Computed values

Calculations on Tl3PaPu3S8 (R-3m) with r2SCAN+rVV10 yield an electron density of states mass of 16 m_e, an effective density of conduction states at 300 K of 1.6e+21 per cm³, a distance to the next conduction band of its spin of 0.00 eV, a hole mass of 12 m_e, a hole density of states mass of 6.2 m_e and an effective density of valence states at 300 K of 3.9e+20 per cm³.
Calculations on Cu3F12RuTl2 (C2/m, #12) with DFT-r2SCAN yield a magnetisation of 0.12 T.
Calculations on Sr8As3P2 (Cmmm) with r2SCAN+rVV10 yield a nearest neighbours (Sr–P) of 3.06 Å and a nearest neighbours (Sr–As) of 3.07 Å.
With r2SCAN shifted to the HSE06 gap, we obtain for calcium dihydrogen phosphate (CaH4P2O8) (P-1, #2) a refractive index at 589 nm (at 37° from b) of 1.56, a refractive index at 589 nm (at 19° from a) of 1.60 and a refractive index at 589 nm (at 53° from b) of 1.61.
Calculations on CaIn5Rh2 (Immm, #71) with DFT-r2SCAN yield a plasma frequency of 4.25 eV, a rms Fermi velocity of 6.29 ×10⁵ m/s, a resistivity times mean free path of 17.8 ×10⁻¹⁶ Ω m², a lowest plasma frequency of 3.64 eV, a highest plasma frequency of 4.99 eV and a resistivity times mean free path along best axis of 13.3 ×10⁻¹⁶ Ω m².
Calculations on Ba6BiI3Se2 (C2/m, #12) with r2SCAN+rVV10 yield a states at Fermi level with spin-orbit coupling of 0.37 per eV per atom.
Calculations on CaAg2RuF8 (P2/m) with DFT-r2SCAN yield a mean Bader basin volume (Ag) of 19.6 Å³, a mean Bader basin volume (Ca) of 12.4 Å³, a mean Bader basin volume (Ru) of 10.8 Å³ and a mean Bader basin volume (F) of 13.7 Å³.
Calculations on Pt5TiZn2 (I4/mmm, #139) with DFT-r2SCAN yield a mean Bader basin volume (Ti) of 8.9 Å³, a mean Bader basin volume (Pt) of 17.6 Å³ and a mean Bader basin volume (Zn) of 10.2 Å³.
Calculations on Cl8Li5Sc (Cmmm, #65) with DFT-r2SCAN yield an energy above hull of 3 meV/atom, a cohesive energy of 3.77 eV/atom and a density of 2.19 g/cm³.
Calculations on HKO8P2Zr (P2/c, #13) with r2SCAN+SOC yield a valence spin splitting of 0.00 meV, a valence spin splitting coefficient α of 0.00 eV Å, a conduction spin splitting of 0.00 meV and a conduction spin splitting coefficient α of 0.00 eV Å.
With DFT-r2SCAN, we obtain for Au3Pd3Zr2 (R32, #155) a states at the Fermi level of 0.36 per eV per atom.
Calculations on Ba2OF2 (P42/mcm) with DFT-r2SCAN yield a field gradient Vzz (Ba) of 12.9 ×10²¹ V/m², a field gradient's asymmetry (Ba) of 0.04, a quadrupole coupling size (Ba) of 73.4 MHz, a highest NQR line (Ba) of 36.7 MHz, a field gradient Vzz (O) of 0.45 ×10²¹ V/m² and a field gradient's asymmetry (O) of 0.00.
Calculations on Sb2Ti3V3 (Pmm2, #25) with DFT-r2SCAN yield a largest spin moment within a sphere of 1.61 μB.
With DFT-r2SCAN, we obtain for Fe4P2Zr (P42/mnm, #136) a reflectance (450 nm) of 51 %, a reflectance (550 nm) of 50 %, a reflectance (633 nm) of 51 % and a reflectance (650 nm) of 52 %.
Calculations on BiCdSe2Br (Pnma) with r2SCAN+rVV10 yield a field gradient Vzz (Bi) of -26.6 ×10²¹ V/m², a field gradient's asymmetry (Bi) of 0.04, a quadrupole coupling size (Bi) of 272 MHz, a highest NQR line (Bi) of 45.3 MHz, a field gradient Vzz (Cd) of -6.43 ×10²¹ V/m² and a field gradient's asymmetry (Cd) of 0.21.
With DFT-r2SCAN, we obtain for Ir3Sc2Zr2 (R-3m, #166) an interband ε2 (3 eV) of 13 and an interband ε2 (5 eV) of 14.
With DFT-r2SCAN, we obtain for Al4Ba2CuGa3 (P-4m2, #115) an electrons per atom (filled shells, Ga 4p) of 2.6, a band centre from the Fermi level (filled shells, Ga 4p) of -2.73 eV, an electrons per atom (filled shells, Al 3p) of 2.3 and a band centre from the Fermi level (filled shells, Al 3p) of -3.00 eV.
With DFT-r2SCAN, we obtain for CuSnAsS4 (Imma) an elastic constant (C11) of 124 GPa, an elastic constant (C12) of 47.3 GPa, an elastic constant (C13) of 56.9 GPa, an elastic constant (C22) of 141 GPa, an elastic constant (C23) of 62.6 GPa and an elastic constant (C33) of 110 GPa.
With DFT-r2SCAN, we obtain for La3In4Si (I4/mcm) a colour CIELAB (L*) of 76, a colour CIELAB (a*) of -1, a colour CIELAB (b*) of -1 and a colour CIELAB (C*) of 1.
With r2SCAN+rVV10, we obtain for La4SnTe3 (I4/mmm, #139) a states at Fermi level with spin-orbit coupling of 0.45 per eV per atom.
Calculations on SrAg (Pnma) with DFT-r2SCAN yield a permittivity at 633 nm (ε1) of -8.3 and a permittivity at 633 nm (ε2) of 9.2.
Calculations on CaNi9Y2 (R3m, #160) with DFT-r2SCAN yield a computed band gap of 0.00 eV.
With DFT-HSE06, we obtain for YScH2Br4 (P-6m2) a computed band gap of 3.76 eV.
Calculations on Y2MgPt2 (P4/mbm) with DFT-r2SCAN yield a volume of 22.1 Å³ per atom.
Calculations on Mn2O7RaSm2 (I4/mmm, #139) with r2SCAN+U (remark: 4f levels left out) yield a net moment without 4f moments of 8 μB per formula unit, a magnetisation without 4f moments of 0.59 T and a spin polarisation at Fermi level percent without 4f moments of 100.
Calculations on GaLa2Ni2 (Immm, #71) with DFT-r2SCAN yield an absorption of a small sphere in water (400 to 700 nm) of 14 μm²/μm³ and an absorption of a small sphere in water (700 to 1350 nm) of 4.6 μm²/μm³.
With DFT-r2SCAN, we obtain for Au2La8Pt (C2/m, #12) a states at Fermi level with spin-orbit coupling of 0.84 per eV per atom.
With DFT-r2SCAN, we obtain for HfRh4Zn3 (P4/mmm, #123) a volume of 14.2 Å³ per atom.
Calculations on Ac2AgPuO8 (P-1) with DFT-HSE06 yield a computed band gap of 2.29 eV.
Calculations on CoFeGa2Ir2Ti2 (P-4m2, #115) with DFT-r2SCAN yield a states at the Fermi level of 0.18 per eV per atom.
Calculations on MnPd6Zn5 (Cmmm, #65) with DFT-r2SCAN yield a formation energy of -0.58 eV per atom.
Calculations on Sc5Si2Sb (I4/mcm) with DFT-r2SCAN yield a states at Fermi level with spin-orbit coupling of 0.73 per eV per atom.